Simulation summary

PBEsol on HSE06 geometries predicts that Ga on Al's site next to interstitial H in theta-Al2O3 (C2/m) (charge 0, spin 1/2, on the Al site with 4 O at a mean 1.77 Å, about C1 symmetry, nucleus: O with 1 Ga at 1.89 Å and 3 Al at 1.93 to 1.98 Å, 2.28 Å from the atom with the most spin) (remark: this charge is never the stable one) has an isotropic ¹⁷O hyperfine coupling a of -34.9 MHz, an axial ¹⁷O hyperfine coupling b (A∥ = a + 2b) of -6.76 MHz, a quadrupole coupling eQVzz/h of ¹⁷O of -2.27 MHz and a net spin on the atom (in its Voronoi cell) of 0.041 electrons.